The reaction O-H* + MoO2Cl2 → O-MoO2Cl* + HCl at a full inhibitor layer of (dimethylamino)trimethylsilane (bound by SiMe3(NMe2) + H* → SiC3H9* + C2H7N; 3.9 per nm²) on amorphous Ta₂O₅ surface with an OH density of 4.7 nm⁻² (in-plane cell area 1.27 nm², pressure of the gas 10 Pa) was studied in transition-state theory on rev-vdW-DF2//r2SCAN+rVV10 (remark: not checked against measurements; from a constrained structure, not a true saddle; one patch of a glass that a learned potential made; the constraint may raise the top; the slab has a lower form; the true top may be higher; with estimated vibrations), where its activation energy of the reaction from the adsorbed state, from the local Arrhenius slope at 400 °C equals 2.59 eV, its common logarithm of the forward reaction rate coefficient (per second, from the adsorbed state) at 400 °C equals -8.6 and its decadic logarithm of the reaction probability per incident molecule at 400 °C equals -23.5. Within transition-state theory on optB88-vdW//r2SCAN+rVV10, the reaction SiH3(NSi2H6) → SiH2(NSi2H6)* + H* on bare TiN(100) (1.16 nm² cell, gas at 10 Pa) (remark: r2SCAN+rVV10 missed its lab check on sticking probabilities; with estimated vibrations) is found to have an activation energy of the reaction from the adsorbed state, from the local Arrhenius slope at 250 °C of 0.94 eV, a common logarithm of the forward reaction rate coefficient (per second, from the adsorbed state) at 250 °C of 4.6, a log10 of the reverse rate constant in s⁻¹ at 250 °C of 9.3 and a decadic logarithm of the reaction probability per incident molecule at 250 °C of -1.3. Within transition-state theory on rev-vdW-DF2//r2SCAN+rVV10, the reaction MoOCl3* + H2 → MoHOCl2* + HCl on methylated amorphous SiO2 (a model of SiOCH), with 2.8 Si-CH3 and 1.4 OH per nm², carrying the product of O-H* + MoOCl4 → O-MoOCl3* + HCl (1.45 nm² cell, gas at 10 Pa) (remark: not checked against measurements; one patch of a glass that a learned potential made; the reference surface relaxed to a lower form; the slab may have a lower form) is found to have an activation energy of the reaction from the adsorbed state, from the local Arrhenius slope at 250 °C of 1.17 eV, a common logarithm of the forward reaction rate coefficient (per second, from the adsorbed state) at 250 °C of -1.4, a log10 of the reverse rate constant in s⁻¹ at 250 °C of 7.1 and a decadic logarithm of the reaction probability per incident molecule at 250 °C of -13.9. Within transition-state theory on rev-vdW-DF2//r2SCAN+rVV10, the reaction Ru(tmm)(CO)3 → Ru(tmm)(CO)2* + CO (Ru(tmm)(CO)3 = tricarbonyl(trimethylenemethane)ruthenium) at a full inhibitor layer of (dimethylamino)trimethylsilane (bound by SiMe3(NMe2) + H* → SiC3H9* + C2H7N; 2.5 per nm²) on amorphous HfO2 with 6.7 OH per nm² (1.19 nm² cell, gas at 10 Pa) (remark: not checked against measurements; a higher saddle may lie on the way; an unconfirmed saddle; one patch of a glass that a learned potential made; with estimated vibrations) is found to have an activation energy of the reaction from the adsorbed state, from the local Arrhenius slope at 250 °C of 3.01 eV, a common logarithm of the forward reaction rate coefficient (per second, from the adsorbed state) at 250 °C of -15.8, a log10 of the reverse rate constant in s⁻¹ at 250 °C of 8.4 and a decadic logarithm of the reaction probability per incident molecule at 250 °C of -29.0. The reaction O-H* + RuCp2 → O-Ru(C5H5)* + CpH (RuCp2 = bis(cyclopentadienyl)ruthenium) on amorphous Al₂O₃ surface with an OH density of 7.2 nm⁻² (in-plane cell area 1.11 nm², pressure of the gas 10 Pa) was studied in transition-state theory on rev-vdW-DF2//r2SCAN+rVV10 (remark: this method missed its lab check on sticking probabilities; one patch of a glass that a learned potential made; the slab has a lower form), where its activation energy of the reaction from the adsorbed state, from the local Arrhenius slope at 250 °C equals 1.97 eV, its common logarithm of the forward reaction rate coefficient (per second, from the adsorbed state) at 250 °C equals -7.2, its log10 of the reverse rate constant in s⁻¹ at 250 °C equals 7.8 and its decadic logarithm of the reaction probability per incident molecule at 250 °C equals -17.2. Within transition-state theory on optB88-vdW//r2SCAN+rVV10, the reaction Mo(PhEt)2 → C16H19Mo* + H* (by C-H scission; Mo(PhEt)2 = bis(ethylbenzene)molybdenum) at a full inhibitor layer of (dimethylamino)trimethylsilane (bound by SiMe3(NMe2) → SiC5H14N* + ½ H2; 2.0 per nm²), less one molecule per cell, on bare W(110) (1.48 nm² cell, gas at 10 Pa) (remark: not checked against measurements; with estimated vibrations) is found to have an activation energy of the reaction from the adsorbed state, from the local Arrhenius slope at 250 °C of 0.11 eV, a common logarithm of the forward reaction rate coefficient (per second, from the adsorbed state) at 250 °C of 12.0 and a log10 of the reverse rate constant in s⁻¹ at 250 °C of 4.6. The reaction O-H* + Ru(EtCp)2 → O-Ru(EtCp)* + EtCpH (Ru(EtCp)2 = bis(ethylcyclopentadienyl)ruthenium) at a full inhibitor layer of aniline (bound by aniline + OH* → C6H6N* + H2O; 2.3 per nm²) on hydroxylated monoclinic ZrO₂ (1̄11) surface with a bridging OH density of 4.5 nm⁻² (in-plane cell area 1.33 nm², pressure of the gas 10 Pa) was studied in transition-state theory on r2SCAN+rVV10 (remark: not checked against measurements; from a constrained structure, not a true saddle; with estimated vibrations), where its activation energy of the reaction from the adsorbed state, from the local Arrhenius slope at 250 °C equals 1.98 eV, its log10 of the pre-exponential factor for the reaction from the adsorbed state in s⁻¹ at 250 °C equals 12.5, its common logarithm of the forward reaction rate coefficient (per second, from the adsorbed state) at 250 °C equals -6.6 and its decadic logarithm of the reaction probability per incident molecule at 250 °C equals -16.1. The reaction [CH3O3S]* + Ru(tmm)(CO)3 → [CH3O3S]Ru(tmm)(CO)2* + CO (Ru(tmm)(CO)3 = tricarbonyl(trimethylenemethane)ruthenium) at a full inhibitor layer of methanesulfonic acid (bound by MeSO3H → CH3SO3* + ½ H2; 5.7 per nm²), less one molecule per cell, on clean Ru(0001) (in-plane cell area 1.57 nm², pressure of the gas 10 Pa) was studied in transition-state theory on rev-vdW-DF2//r2SCAN+rVV10 (remark: not checked against measurements; with estimated vibrations), where its activation energy of the reaction from the adsorbed state, from the local Arrhenius slope at 250 °C equals 1.41 eV, its common logarithm of the forward reaction rate coefficient (per second, from the adsorbed state) at 250 °C equals -1.1, its log10 of the reverse rate constant in s⁻¹ at 250 °C equals 7.5, its Arrhenius-form activation energy for release of the gaseous product from the surface at 250 °C equals 0.39 eV, its log10 of the first-order rate constant for desorption of the gaseous product in s⁻¹ at 250 °C equals 10.9 and its decadic logarithm of the reaction probability per incident molecule at 250 °C equals -14.5.